Simulation summary

1. Co₂CuO₂S₂ [No. 74], +1% uniaxial strain along [001], other dimensions held: GGA-PBEsol mean NN distance 2.025 Å, minimum distance from Cu to its nearest neighbors 2.080 Å, first-shell Cu bond distance (max.) 2.242 Å
2. TiLi2Al [Fm-3m]: PET-OMat-S (machine-learned potential) (remark: without LO-TO splitting) ω_max(Γ) 454 cm-1
3. InGaScAlO6 [R3], +3% uniaxial strain along [0001]: MACE-MPA-0 (machine-learned potential) cell volume per atom 11.1 A^3/atom
4. Ni3SO6 [R3], +1.5% biaxial strain in the (0001) plane: GGA-PBE (remark: not the ground state) highest spin magnetic moment among all atomic sites 1.579 μB, strain energy E_s 4.748 meV/atom, half-trace of the in-plane stress tensor (compression negative) 5.179 GPa